Computed values

Crystal; Space group; Case; Functional; Remark; Result
pair of neutral He and Hg atoms in vacuum; -; lowest state found, referenced to the free atoms; scalar-relativistic LDA; not checked against measurements; "interaction energy ΔE_int at 1.4 Å 5.270 eV; interaction energy ΔE_int at 1.5 Å 3.715 eV; interaction energy ΔE_int at 1.6 Å 2.640 eV; interaction energy ΔE_int at 1.8 Å 1.345 eV; interaction energy ΔE_int at 2 Å 0.677 eV; interaction energy ΔE_int at 2.2 Å 0.327 eV"
H atom transfer from adsorbed SiHN(CH3)2 to the Si-terminated C54-TiSi2(111) surface, leaving SiN(CH3)2*; -; -; rev-vdW-DF2; -; "Si–H distance in the transition state, breaking bond 2.13 angstrom; magnitude of the imaginary vibrational wavenumber at the saddle point, slab kept rigid 414 1/cm; net QTAIM charge on the adsorbate in the transition state -0.51 e; zero-point vibrational energy correction to the forward reaction barrier -0.09 eV"
Al–CH3CH(CH2)CH3 bond scission in Al(CH3CH(CH2)CH3)2F* yielding Al(CH3CH(CH2)CH3)F* and CH3CH(CH2)CH3* on the Al/Co-terminated CoAl(110) slab; -; -; harmonic transition-state theory on optB88-vdW//rev-vdW-DF2; "the same calculation in rev-vdW-DF2 missed its lab check on barriers; an earlier saddle may be higher; no saddle was found on the path"; "log10 of the forward rate coefficient in s⁻¹ at 200 °C 12.1; log10 of the forward rate coefficient in s⁻¹ at 300 °C 12.5; log10 of the forward rate coefficient in s⁻¹ at 400 °C 12.7; lg(k_rev/s⁻¹) at 300 °C, site-normalised, unit coverages 9.6; common logarithm of the reaction probability per molecule striking the surface from the gas at 300 °C 0.0"
Pca2₁ Hf0.5Zr0.5O2 with 3.12% Mg on cation sites, compensated by vacancies on 1.56% of O sites; -; (001)-oriented film at -1% epitaxial strain, biaxial, one Zr16Hf15MgO63 special quasirandom structure, uniform switching through the t-phase; r²SCAN+rVV10; -; "volume per cation at the transition state 33.02 Å3; computed Eg (at the transition state) 4.48 eV"
removal of one neutral hydrogen atom from gaseous RuH(PF3)3⁻ to leave Ru(PF3)3⁻; -; -; ωB97M-V//ωB97X-D3(BJ); not checked against measurements; fragmentation energy at 0 K 3.18 eV
hydrogen transfer from adsorbed SiH2Cl2 to the Si-terminated TiSi(210) surface (b < c < a setting) to form adsorbed SiHCl2; -; -; harmonic transition-state theory on r²SCAN+rVV10//rev-vdW-DF2; "the same calculation in rev-vdW-DF2 missed its lab check on barriers; it probably has a faster way to split"; "log10 of the forward rate coefficient in s⁻¹ at 200 °C 13.0; log10 of the forward rate coefficient in s⁻¹ at 300 °C 13.0; log10 of the forward rate coefficient in s⁻¹ at 400 °C 13.0; lg(k_rev/s⁻¹) at 300 °C, site-normalised, unit coverages 11.4; common logarithm of the reaction probability per molecule striking the surface from the gas at 300 °C 0.0"
amorphous form of AlOF; -; reaction Al* + 3 F* + TMEDA(g) → Al vacancy + AlF3(TMEDA)(g) (TMEDA = tetramethylethylenediamine) at a top Al atom (originally bonded to 4 F and 2 O), restructured surface, 1.39 nm² supercell; rev-vdW-DF2//r²SCAN+rVV10; "not checked against measurements; one site of one small amorphous model"; overall ΔE per removed atom 2.68 eV
amorphous indium gallium zinc oxide with an atomic ratio of In:Ga:Zn = 1:4:1; -; "O atom (neighbours Ga at 1.82 Å (which has 4 O), Ga at 1.89 Å (4 O), In at 2.31 Å (4 O); 2.71 Å from the defect) at an O vacancy (charge +1; the missing O was bonded to 1 In and 2 Ga; nearest metals In at 1.2 Å, Ga at 2.6 Å, Ga at 3.1 Å, Ga at 3.3 Å and Zn at 3.4 Å)"; HSE06 on r²SCAN geometries; "not checked against measurements; a learned potential made the glass; this form is never the stable one in HSE06"; "¹⁷O Fermi contact term -98.0 MHz; oxygen-17 principal hyperfine parameter A of smallest magnitude -86.0 MHz; ¹⁷O HFC tensor principal value of intermediate magnitude -86.0 MHz; ¹⁷O hyperfine tensor eigenvalue of greatest magnitude -120 MHz"
electron-induced dipolar dissociation of gaseous Rh(PF3)4 into Rh(PF3)3⁺ and PF3⁻; -; -; PBE0-D3(BJ)//ωB97X-D3(BJ); not checked against measurements; thermochemical threshold Eth(0 K) 8.93 eV
gas-phase dissociative ionization e⁻ + BMe2(StBu) → BMe2⁺ + StBu + 2 e⁻; -; -; r²SCAN-D4//ωB97X-D3(BJ); not checked against measurements; thermochemical threshold Eth(0 K) 10.40 eV
amorphous-phase InGaZnO4; -; "Zn atom (bonded to 5 O; 2.47 Å from the defect) at interstitial H (charge -1; as a hydroxyl; nearest metals Zn at 2.4 Å, Zn at 2.4 Å, Zn at 2.5 Å, In at 2.7 Å and Ga at 2.8 Å)"; HSE06 on r²SCAN geometries; "such values missed their lab check; a learned potential made the glass; metals trap two of the electrons, and in HSE06 such forms are almost never as stable as charge +1; includes a lasting rearrangement of the glass"; electric quadrupole interaction constant C_Q(⁶⁷Zn) 22.4 MHz
Ga,F-codoped t-ZrO2 (P42/nmc) with 12.5% Ga on the cation sublattice and 6.25% F on the anion sublattice; -; cell and ions relaxed to zero stress, single Zr28Ga4O60F4 SQS cell; r²SCAN+rVV10; "not checked against measurements; the tetragonal cell is distorted, and is tetragonal only on average"; average ion-clamped dielectric constant ε∞ 4.81
hcp Ru(0001) / Zr-terminated P6/mmm Zr4Al3(10-10) junction; -; bottom layer first, 14 lower to 3 upper surface cells, strain at most 2.3%, close-packed rows parallel; LAK + Landauer transport; "the same calculation in r2SCAN missed its lab check on sharp joins of pure metals; an idealized interface; a lower structure may exist"; "specific resistance 3.27 fΩ m²; ⟨R⟩ for electrons impinging from the bottom Ru lead 88.6 %; mean backscattering probability for electrons from the upper Zr4Al3 37.7 %; Landauer–Büttiker conductance per unit area 0.1930 ×10¹⁵ S/m²"
monoclinic ZrO2; P21/c; interstitial Mn; r²SCAN with HSE06 band edges; a lower state may be missing; "ZPL energy for electron capture by the +3 charge state 2.92 eV; relaxation energy E_rel (electron capture, initial charge +3) 1.00 eV; mean phonon energy of the q → q − 1 electron-capture transition with q = +3 59 meV; lower-bound estimate of the Huang–Rhys parameter S for electron trapping in charge state +3 16.9; classical activation energy for non-radiative electron capture by a centre of charge +3 0.92 eV; free-to-bound emission linewidth at 300 K (electron capture in charge state +3) 0.63 eV"
antipolar orthorhombic Pbca ZrO2 with an aluminum cation fraction of 6.25% and a compensating oxygen-vacancy concentration of 1.56% of O sites; -; coherent with the (001) plane of the polar phase at +2% biaxial strain, in its own most stable orientation, one SQS supercell (Zr30Al2O63); r²SCAN+rVV10; -; "mean net Bader charge of Al 2.58 e; mean net Bader charge of Zr 2.68 e; mean net Bader charge of O -1.36 e"
[Al(NMe2)3]2 adsorbed on bare Cu(111); -; non-dissociative adsorption, θ = 0.67 nm⁻²; r²SCAN+rVV10; -; "net Bader charge of the adsorbate 0.07 e; work function shift upon adsorption -1.48 eV"
beta-silicon nitride; P63/m; silicon interstitial, +3 charge state, S = 1/2, symmetry close to Cs; PBEsol on HSE06 geometries; -; "total spin-up minus spin-down population of the N atoms 0.44 electrons; total spin-up minus spin-down population of the Si atoms 0.56 electrons"
rutile-phase TiO2 containing 2 Al in place of Ti and 1 vacant O site per 8 formula units; -; lowest-energy arrangement considered, +2% biaxial epitaxial strain, (110) film, space group Cm, No. 8; r²SCAN+rVV10; not checked against measurements; "Ti effective coordination number 5.3; maximum atomic displacement of Ti relative to its ideal position 0.42 angstrom; maximum atomic displacement of O relative to its ideal position 0.30 angstrom"
vapor-phase elimination of atomic F from ZrF2(OH) to give ZrF(OH); -; -; ωB97M-V//ωB97X-D3(BJ); "not checked against measurements; a ground state's spin is unsure"; BDE at 0 K 6.98 eV
Al3V; I4/mmm; V vacancy, D022 structure; PBEsol + transition-state theory with r²SCAN vibrations; "the same calculation in r2SCAN missed its lab check on diffusion in compounds; uses lower magnetic states in which it wasn't relaxed"; lg D of the defect itself, ⊥ c, 300 °C, D in cm² s⁻¹ -32.3
clean (110) surface of tungsten; -; "reaction Mo(cht)(CO)3 → C10H7MoO3* + H* (by C-H scission; Mo(cht)(CO)3 = tricarbonyl(cycloheptatriene)molybdenum) at a full inhibitor layer of aniline (bound by aniline → C6H6N* + ½ H2; 2.0 per nm²), less one molecule per cell,, surface cell area 1.48 nm²"; rev-vdW-DF2//r²SCAN+rVV10; not checked against measurements; "transition-state energy referenced to the reactants at infinite separation -4.96 eV; activation barrier relative to the adsorbed state 0.23 eV; increase in TS energy caused by the inhibitor, relative to the uninhibited surface, each at its best site 0.28 eV; ΔE_rxn (separated reactants → adsorbed products) -5.93 eV"
F⁺ fragment ion production via e⁻ + FCO → CO + F⁺ + 2e⁻ in the gas phase; -; -; r²SCAN-D4//ωB97X-D3(BJ); not checked against measurements; thermochemical threshold Eth(0 K) 19.47 eV
amorphous indium gallium zinc oxide with an atomic ratio of In:Ga:Zn = 2:1:1; -; "Zn atom (bonded to 4 O; 2.42 Å from the defect) at interstitial H (charge -1; as H on metal; nearest metals In at 1.8 Å, In at 2.3 Å, Zn at 2.4 Å, Zn at 3.0 Å and Zn at 3.1 Å)"; DFT-r2SCAN; "not checked against measurements; a learned potential made the glass; usually not the lowest form at this charge; without the cell's charged background, about 0.2 eV higher per unit of positive charge; with the core hole its sign may differ"; "Zn 1s XPS binding energy shift (initial-state approximation) referenced to the mean of all Zn sites in the defect-free film 0.22 eV; Zn 1s binding energy shift in the initial-state approximation, relative to the same atom without the defect 0.03 eV"
the bcc W(110) / about 10 Å of melt-quenched Ti2ON / bcc W(110) junction; -; the lowest in energy of 3 small samples, listed from the bottom up, close-packed rows parallel; DFT-r2SCAN; "this method missed its lab check; a learned potential made the glass; the film has reacted with the leads"; "lowest unrelaxed work of separation among the cuts 4.02 J m-2; relaxed work of separation at the weakest unrelaxed cut 1.80 J m-2; rigid W_sep at the lower W/Ti2ON interface 5.84 J m-2; rigid work of separation between the Ti2ON and the upper W 5.38 J m-2"
bare cobalt (0001) facet; -; etch step NF3(g) → 2 F (each on 3 Co) + NF (on 3 Co) (NF3 breaking its N-F bond), 0.84 nm² supercell; transition-state theory on rev-vdW-DF2//r²SCAN+rVV10; not checked against measurements; log10(rate/s⁻¹) per free site, from the gas at 1 Torr and 600 °C 3.9
H-passivated Si(100)-2×1 with each dimer atom bonded to one H; -; methylsilane adsorbed, surface cell area 1.18 nm²; transition-state theory on optB88-vdW//r²SCAN+rVV10; not checked against measurements; "log10(k_des/s⁻¹) for molecular desorption at 150 °C 12.4; log10(k_des/s⁻¹) for molecular desorption at 250 °C 12.9"
amorphous indium gallium zinc oxide with an atomic ratio of In:Ga:Zn = 3:1:2; -; "In atom (bonded to 6 O; 3.60 Å from the defect) at interstitial H (charge -1; as H on metal; nearest metals Zn at 1.7 Å, Zn at 1.7 Å, In at 3.0 Å, In at 3.2 Å and Ga at 3.3 Å)"; LAK on r²SCAN geometries; "such values missed their lab check, which had only other elements; a learned potential made the glass; the structure isn't a minimum in HSE06; usually not the lowest form at this charge; includes a lasting rearrangement of the glass"; ¹¹⁵In quadrupolar coupling constant C_Q -110 MHz
pair of neutral F and Sr atoms in vacuum; -; lowest state found, referenced to the free atoms; scalar-relativistic ωB97M-V; not checked against measurements; "interaction energy ΔE_int at 0.45 Å 962.9 eV; interaction energy ΔE_int at 0.5 Å 720.0 eV; interaction energy ΔE_int at 0.6 Å 419.6 eV; interaction energy ΔE_int at 0.7 Å 244.4 eV; interaction energy ΔE_int at 0.8 Å 141.9 eV; interaction energy ΔE_int at 0.9 Å 83.46 eV"
Rh(CH2CHCH2)3 adsorbed on Rh(211); -; -; rev-vdW-DF2; some starts fell apart, so it may be short-lived; "d_min(Rh_ads-Rh_surf) 2.63 angstrom; d(C_ads–Rh_surf), shortest 2.07 angstrom; d(H_ads–Rh_surf), shortest 1.93 angstrom; largest Rh-C bond length inside the adsorbate 2.23 angstrom; max. C-C bond length (adsorbate) 1.49 angstrom; intra-adsorbate C–H bond length 1.14 angstrom"
4H-SiC; P63mc; B on C's site next to B on C's site, 4H polytype, charge +1, spin 1/2, on the quasi-cubic site of C and the quasi-cubic site of C, about C1 symmetry, nucleus: Si with 3 C at 1.88 to 1.89 Å and 1 B at 1.95 Å, 3.46 Å from the atom with the most spin; PBEsol on HSE06 geometries; probably depends on the cell's size; spin-up minus spin-down electron count in the atom's Voronoi cell 0.014 electrons
amorphous SiO2 with 4.1 OH groups per square nanometer; -; "reaction O-H* + (O)2AlEt* → (O)3Al* + C2H6 (later ligand exchange; following O-H* + AlEt3 → O-AlEt2* + C2H6 and then O-H* + O-AlEt2* → (O)2AlEt* + C2H6; the grafted Al is bonded to two O of the surface), 1.45 nm² supercell"; HSE06-D3(BJ)//r²SCAN+rVV10; "r2SCAN+rVV10 missed its lab check on barriers; may be largely strain; one patch of a glass that a learned potential made"; Ea 1.44 eV
gas-phase reaction Al(CH3CH(CH3)O)(CH3)2 + SiH3OH → Al(CH3CH(CH3)O)(OSiH3)(CH3) + CH4; -; "second reactant: a molecular model of a lone silanol, in its smallest model; surface modeled: silica"; transition-state theory with Eckart tunneling on PBE0-D3(BJ)//ωB97X-D3(BJ); "not checked against measurements; overstated, as the saddle lies below the reactants"; "log10 of the high-pressure-limit rate constant (cm³ molecule⁻¹ s⁻¹) at 100 °C -12.5; log10 of the high-pressure-limit rate constant (cm³ molecule⁻¹ s⁻¹) at 200 °C -13.2; log10 of the high-pressure-limit rate constant (cm³ molecule⁻¹ s⁻¹) at 300 °C -13.6; log10 of the high-pressure-limit rate constant (cm³ molecule⁻¹ s⁻¹) at 400 °C -13.9"